N in place of one Sc atom 4.8 Å below the Sc-terminated ScSi(010) surface (axes c < a < b, N relaxes off the site) was studied in rev-vdW-DF2 (remark: run without spin, though it may be magnetic; metastable, as the impurity lies lower away from the site), where its h_N above the clean-surface top atomic plane equals -4.09 Å, its N displacement from the ideal lattice site equals 2.20 Å, its N–Si NN distance equals 1.85 Å, its N–Sc NN distance equals 2.08 Å, its N Bader charge equals -1.76 e and its Δr_max (host atoms) equals 0.44 Å.

atomic N on the Mo(100) surface (the most weakly bound atom of an adsorbed layer of 5.0 N atoms/nm² (4 per cell), with the others left on the surface, most stable site) was studied in rev-vdW-DF2, where its h_N above the clean-surface top atomic plane equals 0.53 Å, its N–Mo NN distance equals 2.07 Å, its nearest-neighbor N–N distance between this atom and the rest of the layer equals 4.45 Å and its N Bader charge equals -1.39 e.

subsurface interstitial N under the stepped Ru(10-15) surface (the most weakly bound atom of an adsorbed layer of 4.9 N atoms/nm² (5 per cell), with the others left on the surface, most stable site 2.15 to 4.3 Å deep) was studied in rev-vdW-DF2, where its h_N above the clean-surface top atomic plane equals -4.44 Å, its N–Ru NN distance equals 1.86 Å, its nearest-neighbor N–N distance between this atom and the rest of the layer equals 5.47 Å and its N Bader charge equals -0.91 e.

the transition state for N penetration into the Si-terminated PtSi(011) surface (axis setting b < a < c, 1.3 N atoms nm⁻², between the lowest minima in the 0–2.37 Å and 2.37–4.73 Å depth windows) was studied in rev-vdW-DF2, where its h_N above the clean-surface top atomic plane equals -4.25 Å, its N–Si NN distance equals 1.71 Å, its N–Pt NN distance equals 2.08 Å and its N Bader charge equals -1.81 e.